Simulation summary

With r²SCAN+rVV10, we obtain for a trigonal BaCu2GeS4(10-10) slab in P3121, #152 a surface energy σ of 0.72 J/m². Calculations on tetragonal TlCu4Se3 in P4/mmm, #123 with DFT (PBEsol) yield a density of 7.79 g cm⁻³, an energy relative to competing phases of 26 meV per atom and a DOS at EF of 0.33 per eV per atom. Calculations on monoclinic Li12Pa3NbSe16 in C2, #5 with hybrid DFT (HSE06) yield a calculated band gap of 1.95 eV. With r²SCAN+rVV10, we obtain for orthorhombic Sr2MoO5 in Pnma, #62 a density of 5.45 g cm⁻³, an energy relative to competing phases of 2 meV per atom and a cohesion energy of 5.90 eV per atom. Calculations on fluorite-type AuGa2 with DFT (r2SCAN) yield an E_f of -0.22 eV per atom. With DFT (r2SCAN), we obtain for monoclinic Sc3BC3 in C2/m, #12 a volume of 12.3 A^3/atom. With r²SCAN, harmonic, we obtain for hexagonal Hf2Al3C4 in P63/mmc, #194 a lowest zone-centre optical mode frequency calculated with r2SCAN (negative if imaginary) of 56 cm⁻¹, a highest Γ-point phonon frequency without LO-TO splitting (r2SCAN) of 815 cm⁻¹, a lowest r2SCAN phonon frequency at zone-boundary points q = G/2 (negative if imaginary) of -44 cm⁻¹, a wavenumber of the largest imaginary mode at the r²SCAN level (written as negative, 0 if absent) of -44 cm⁻¹ and an upper limit of the r2SCAN phonon spectrum of 843 cm⁻¹. With r²SCAN+U, we obtain for monoclinic CuMn6(P3O10)(P2O7)2 in P21/m, #11 a bulk modulus B0 of 94 GPa. Calculations on B1 AgF with r²SCAN+rVV10 yield a total magnetic moment per atom of 0.00 μ_B/atom. Calculations on Li_Zn in monoclinic ZnP2 with a hydrogen-like model (on r²SCAN's band mass) (remark: a hydrogen-like estimate) yield an acceptor ionization energy of 0.06 eV and an energy separation between the deepest defect level and the nearest band edge of 0.06 eV. With r²SCAN+D4, we obtain for tetragonal BiOS in I4/mmm, #139 a density of 7.62 g cm⁻³ and an energy relative to competing phases of 84 meV per atom. With DFT (r2SCAN), we obtain for orthorhombic Ca2Rh2Zn in Immm, #71 a bulk modulus B0 of 82 GPa. With hybrid DFT (HSE06), we obtain for monoclinic LuScSiO5 in C2/c, #15 a calculated minimum vertical gap between the valence and conduction bands of 6.63 eV. Calculations on a C15 HfNi2(2 1 0) slab in Fd-3m, #227 (ISPIN = 1) with DFT (r2SCAN) yield a surface energy σ of 2.39 J/m². Calculations on orthorhombic AgCu2PS4 in Pmn21, #31 with the study of doping limits (r²SCAN, against HSE06's band edges) yield an n-type doping limit below the conduction band minimum of 1.47 eV, a VBM-referenced Fermi energy at the hole-doping limit of -0.97 eV and a lower of the n-type and p-type doping limits of -0.97 eV. With DFT (r2SCAN), we obtain for hexagonal Mg5Ag4 in P63/mcm, #193 a modulus of rigidity of 35 GPa and an E of 90 GPa. Calculations on trigonal RbBa2Bi3O9 in P-3m1, #164 with DFT (r2SCAN) yield a bulk modulus B0 of 120 GPa. With DFT (r2SCAN), we obtain for trigonal Ni5Cu7 in P-3m1, #164 a density of 9.26 g cm⁻³, an energy relative to competing phases of 13 meV per atom, a cohesion energy of 4.20 eV per atom and a DOS at EF of 0.66 per eV per atom. With r²SCAN+U, we obtain for La4Ti5Si4O22 in C2/m a density of 4.89 g cm⁻³ and an energy relative to competing phases of -17 meV per atom. With the RPA on the rivals' mixture (on r²SCAN's orbitals), we obtain for ilmenite-type TiSnO3 an E_RPA(compound) − E_RPA(competing phases) of 25 meV per atom. Calculations on orthorhombic Tb2Ni2Al in Cmmm, #65 with DFT (r2SCAN) yield a net transport spin polarization along the majority-spin direction of 0.00 %, a minimum plasma energy ħω_p over all directions of 2.97 eV, an intraband plasma frequency maximised over crystal directions of 5.34 eV, a resistivity–MFP product of 13.6 10⁻¹⁶ Ω m², a resistivity–mean free path product along the most favorable axis of 9.5 10⁻¹⁶ Ω m² and a ρ0λ along the worst transport axis of 26.6 10⁻¹⁶ Ω m². With DFT (r2SCAN), we obtain for an orthorhombic La2CuO4(0 0 1) slab in Cmce, #64 a surface energy σ of 1.02 J/m². With RPBE, we obtain for the (100) surface of Ti2C in Fd-3m an energy of hydrogen adsorption with the revised Perdew–Burke–Ernzerhof (RPBE) functional of -0.88 eV. Calculations on wurtzite HgS in P63mc with r²SCAN+rVV10 yield a bulk modulus B0 of 62 GPa. As measured, HgS (α (cinnabar), P3121) has a bulk modulus of 19.4 GPa (298 K).